Calculated properties

BaBi3Fe3TiO12 (R3) by r²SCAN+U -> electron band mass 13.00 m_0
BiCdO2Cl (P21/m) by r²SCAN+rVV10 -> electron band mass 0.70 m_0
Rb2CaMnCl6 (Fm-3m) by r²SCAN+U+rVV10 -> electron band mass 4.30 m_0
K4(H2P2O7)2·H2O (C2/c) by r2SCAN -> electron band mass 0.54 m_0
double perovskite Ba2MgTeO6 by r2SCAN -> electron band mass 0.38 m_0
Ca10InNb5O24 (P1) by r2SCAN -> electron band mass 2.20 m_0
Na4MnN3 (C2/c) by r2SCAN -> electron band mass 9.70 m_0
Cu2MnGeTe4 (I-42m) by r²SCAN+rVV10 -> electron band mass 0.36 m_0
BiF3 (P63/mmc) by r2SCAN -> electron band mass 2.20 m_0
Cs2Au2ZrTe4 (C222) by r²SCAN+rVV10 -> electron band mass 0.58 m_0
Ag2ZnSiO4 (I-4) by r2SCAN -> electron band mass 0.34 m_0
Cu2TcI6 (R-3) by r²SCAN+rVV10 -> electron band mass 2.00 m_0